Simulation summary

With AFQMC on cohesion (with the RPA's size correction), we obtain for ordered Hg0.5Zn0.5Te0.5S0.5 (No. 160) a cohesive energy by AFQMC of 2.27 eV per atom and a share of the cohesive energy that comes from correlation of 51 %.

With AFQMC on cohesion (with the RPA's size correction), we obtain for CaZn2P2 (No. 164) a cohesive energy by AFQMC of 3.05 eV per atom and a share of the cohesive energy that comes from correlation of 45.1 %.

Calculations on ordered MgTe0.25Se0.5S0.25 (No. 121) with AFQMC on cohesion (with the RPA's size correction) yield a cohesive energy by AFQMC of 3.545 eV per atom and a share of the cohesive energy that comes from correlation of 29 %.

With AFQMC on cohesion (with the RPA's size correction), we obtain for ZnGaPS (No. 160) a cohesive energy by AFQMC of 3.462 eV per atom and a share of the cohesive energy that comes from correlation of 42 %.

Calculations on SrAs2S4 (No. 1) with AFQMC on cohesion (with the RPA's size correction) yield a cohesive energy by AFQMC of 3.59 eV per atom and a share of the cohesive energy that comes from correlation of 51 %.

Calculations on ordered Ba0.5Ca0.5F2 (No. 36) with AFQMC on cohesion (with the RPA's size correction) yield a cohesive energy by AFQMC of 5.322 eV per atom and a share of the cohesive energy that comes from correlation of 24 %.

With AFQMC on cohesion (with the RPA's size correction), we obtain for SrZrN2 (No. 166) a cohesive energy by AFQMC of 5.94 eV per atom and a share of the cohesive energy that comes from correlation of 43 %.

With AFQMC on cohesion (with the RPA's size correction), we obtain for Ca2ZnN2 (I4/mmm) a cohesive energy by AFQMC of 3.72 eV per atom and a share of the cohesive energy that comes from correlation of 53 %.

With AFQMC on cohesion (with the RPA's size correction), we obtain for Li2AgF3 (No. 164) a cohesive energy by AFQMC of 3.89 eV per atom and a share of the cohesive energy that comes from correlation of 31 %.

With AFQMC on cohesion (with the RPA's size correction), we obtain for Ca2(O2)F2 (No. 12) a cohesive energy by AFQMC of 4.99 eV per atom and a share of the cohesive energy that comes from correlation of 32 %.

As measured, BaS (Fm-3m) has a cohesive energy of 918 kJ/mol (heats of formation). Calculations on rock-salt BaS with AFQMC on cohesion (with the RPA's size correction) yield a cohesive energy by AFQMC of 4.89 eV per atom and a share of the cohesive energy that comes from correlation of 28 %.

With AFQMC on cohesion (with the RPA's size correction), we obtain for thortveitite-type Sc2Si2O7 a cohesive energy by AFQMC of 6.82 eV per atom and a share of the cohesive energy that comes from correlation of 29 %.

Calculations on Li3OCl (Pm-3m) with AFQMC on cohesion (with the RPA's size correction) yield a cohesive energy by AFQMC of 3.854 eV per atom and a share of the cohesive energy that comes from correlation of 31 %.

Calculations on K2BeS2 (No. 72) with AFQMC on cohesion (with the RPA's size correction) yield a cohesive energy by AFQMC of 3.623 eV per atom and a share of the cohesive energy that comes from correlation of 31 %.

Calculations on calcite-type AlBO3 (No. 167) with AFQMC on cohesion (with the RPA's size correction) yield a cohesive energy by AFQMC of 6.60 eV per atom and a share of the cohesive energy that comes from correlation of 28 %.

With AFQMC on cohesion (with the RPA's size correction), we obtain for LiBaP (No. 194) a cohesive energy by AFQMC of 3.44 eV per atom and a share of the cohesive energy that comes from correlation of 40.1 %.